| Formula | Symmetry | System | Theory | Remark | Result |
|---|---|---|---|---|---|
| Ti5CN4 | No. 12 | - | PBEsol | - | density of states within about 0.4 eV of the Fermi level 0.352 states/eV per atom |
| TaWN2 | Pmm2 | neutral Ta-on-W antisite, 32-atom cell | r²SCAN | - | density of states within about 0.4 eV of the Fermi level 0.352 states/eV per atom |
| Cu3Se2 | No. 8 | tellurium dopant on a selenium site (Te_Se), 1 in 12 | SCAN | doubtful | density of states within about 0.4 eV of the Fermi level 0.563 states/eV per atom |
| Pt3Te5Se | No. 146 | neutral tellurium vacancy (V_Te) (site 2 of 3), 36-atom cell | PBE | - | density of states within about 0.4 eV of the Fermi level 0.406 states/eV per atom |
| NbMoN2 | No. 187 | neutral molybdenum-on-niobium antisite (Mo_Nb), 48-atom cell | AM05 | - | density of states within about 0.4 eV of the Fermi level 0.562 states/eV per atom |
| Ga2AlN2As | No. 156 | neutral arsenic vacancy (V_As), 24-atom cell | PBE | - | density of states within about 0.4 eV of the Fermi level 0.205 states/eV per atom |
| HfZrN2 | No. 187 | phosphorus dopant on a nitrogen site (P_N) (site 2 of 4), 4.17% P | PBEsol | - | density of states within about 0.4 eV of the Fermi level 0.261 states/eV per atom |
| Ba3LaAs2 | No. 12 | lead dopant on an arsenic site (Pb_As), 1 in 10 | PBEsol | - | density of states within about 0.4 eV of the Fermi level 0.764 states/eV per atom |
| TiHfCN | No. 160 | neutral carbon-on-nitrogen antisite (C_N), 28-atom cell | PBEsol | - | density of states within about 0.4 eV of the Fermi level 0.281 states/eV per atom |
| Ba2IrO4 | No. 139 | neutral barium interstitial (Ba_i), 35-atom cell | PBE | doubtful | density of states within about 0.4 eV of the Fermi level 0.328 states/eV per atom |
| NbMo3S8 | Pmm2 | neutral S vacancy (site 2 of 4), 24-atom cell | r2SCAN+D3(BJ) | - | density of states within about 0.4 eV of the Fermi level 0.307 states/eV per atom |
| HfWTi2O8 | No. 6 | tantalum dopant on a titanium site (Ta_Ti) (site 1 of 2), 1 in 8 | r²SCAN | - | density of states within about 0.4 eV of the Fermi level 0.137 states/eV per atom |
| TaNbW5Mo | No. 160 | - | LAK | - | density of states within about 0.4 eV of the Fermi level 0.401 states/eV per atom |
| TiMoW2Ge8 | Pm | - | PW91 | - | density of states within about 0.4 eV of the Fermi level 0.342 states/eV per atom |
| PtAu | P4/mmm | - | PW91 | doubtful | density of states within about 0.4 eV of the Fermi level 0.787 states/eV per atom |
| Nb4CN4 | No. 87 | - | PBEsol | - | density of states within about 0.4 eV of the Fermi level 0.251 states/eV per atom; energy of mixing from Nb4N5 and Nb4C5 in the I4/m structure 7.624 meV/atom |